Simulation summary

| Compound | Space group | Case | Method | Energy relative to the unstrained cell [meV/atom] | Uniaxial stress, positive in tension [GPa] |
|---|---|---|---|---|---|
| CuCoZr₂ | Pm, #6 | +0.75% uniaxial strain along [001] | SevenNet-l3i5 (machine-learned potential) | 0.120 | 0.304 |